Task: estimate the r2SCAN+rVV10 result for tetragonal Cu2 Ga1 Mn1 Te4 (space group No. 121).
Answer: log moment slope with log volume 0.49 and hydrostatic bulk modulus 54.5 GPa

Task: estimate the r2SCAN result for tetragonal Ga2 La5 Sn1 (space group No. 140).
Answer: log moment slope with log volume 1.23 and hydrostatic bulk modulus 44.6 GPa

Task: estimate the r2SCAN+U result for Bi2Fe2Al2O9 (space group Pbam).
Answer: log moment slope with log volume 0.04 and hydrostatic bulk modulus 107 GPa

Q: What does r2SCAN give for rhombohedral Co1 Fe4 (space group No. 166)?
A: The log moment slope with log volume is 0.44 and the hydrostatic bulk modulus is 191 GPa.

Task: estimate the r2SCAN result for tetragonal C1 Co1 La2 Pd1 (space group No. 123).
Answer: log moment slope with log volume 2.69 and hydrostatic bulk modulus 92.2 GPa

Q: What does r2SCAN+U give for monoclinic Cs1 F6 Fe2 (space group No. 12)?
A: The log moment slope with log volume is 0.03 and the hydrostatic bulk modulus is 52.9 GPa.

Q: What does r2SCAN+U give for tetragonal Co1 O6 Sn1 Sr2 (space group No. 123)?
A: The log moment slope with log volume is 0.45 and the hydrostatic bulk modulus is 160 GPa.

Task: estimate the r2SCAN result for CaCoIn5 (space group P4/mmm).
Answer: log moment slope with log volume 3.54 and hydrostatic bulk modulus 57.2 GPa

Q: What does r2SCAN give for triclinic Ge2 Mn13 (space group No. 2)?
A: The log moment slope with log volume is 0.64 and the hydrostatic bulk modulus is 79.7 GPa.

Task: estimate the r2SCAN result for orthorhombic Al3 Fe3 Mn2 (space group No. 71).
Answer: log moment slope with log volume 0.84 and hydrostatic bulk modulus 117 GPa

Q: What does r2SCAN give for cubic Mn4 Se8 Zn1 (space group No. 216)?
A: The log moment slope with log volume is 0.60 and the hydrostatic bulk modulus is 50.9 GPa.

Q: What does r2SCAN give for monoclinic Ga1 O12 Ru2 Sr6 (space group No. 12)?
A: The log moment slope with log volume is 0.07 and the hydrostatic bulk modulus is 130 GPa.

Q: What does r2SCAN give for tetragonal Cr1 O1 P1 Si1 (space group No. 129)?
A: The log moment slope with log volume is 0.35 and the hydrostatic bulk modulus is 52.8 GPa.

Q: What does r2SCAN give for tetragonal In1 Pd1 Ti1 Zr1 (space group No. 99)?
A: The log moment slope with log volume is 1.68 and the hydrostatic bulk modulus is 112 GPa.

Task: estimate the r2SCAN result for murchisite (Cr$_5$S$_6$).
Answer: log moment slope with log volume 0.47 and hydrostatic bulk modulus 82.5 GPa

Task: estimate the r2SCAN result for rhombohedral Al1 Co4 Ge3 (space group No. 146).
Answer: log moment slope with log volume 0.74 and hydrostatic bulk modulus 175 GPa

Task: estimate the r2SCAN result for tetragonal B2 Fe5 Mn1 Ta2 (space group No. 127).
Answer: log moment slope with log volume 4.05 and hydrostatic bulk modulus 199 GPa

Q: What does r2SCAN give for cubic Fe4 Mo1 Ni1 (space group No. 216)?
A: The log moment slope with log volume is 2.31 and the hydrostatic bulk modulus is 135 GPa.

Q: What does r2SCAN give for Sc6Co2Pt (space group Immm)?
A: The log moment slope with log volume is 4.38 and the hydrostatic bulk modulus is 88.6 GPa.

Q: What does r2SCAN give for tetragonal Fe1 Mg1 P1 (space group No. 129)?
A: The log moment slope with log volume is 0.29 and the hydrostatic bulk modulus is 105 GPa.

Q: What does r2SCAN give for MnNi5As (space group P4/mmm)?
A: The log moment slope with log volume is 1.43 and the hydrostatic bulk modulus is 172 GPa.

Q: What does r2SCAN give for tetragonal Fe1 Ga2 Pd1 (space group No. 123)?
A: The log moment slope with log volume is 2.14 and the hydrostatic bulk modulus is 139 GPa.

Q: What does r2SCAN give for Ba5Zn2In (space group I4/mcm)?
A: The log moment slope with log volume is 0.70 and the hydrostatic bulk modulus is 17.8 GPa.

Task: estimate the r2SCAN result for CoPt4 (space group R-3m).
Answer: log moment slope with log volume 0.29 and hydrostatic bulk modulus 251 GPa